Q: What does MACE-MPA-0 (machine-learned potential) give for neutral interstitial potassium (Kᵢ) in KLaGeSe₄ in P2₁, #4 (relative to the pure elements, supercell of 28 atoms)?
A: The energy of formation is -1.00 eV.